Simulation summary

ScNbO₄(001) surface (space group I4₁/a), 10.6 Å film / r2SCAN meta-GGA / ionization potential (IP): 7.9 eV